First-principles data

With LDA, we obtain for a neutral missing B atom (site 1 of 3) in tetragonal BaYB<sub>12</sub> (space group P4/mmm) (28-atom supercell) an average DOS within approximately ±0.4 eV of the Fermi level of 0.182 states/eV per atom.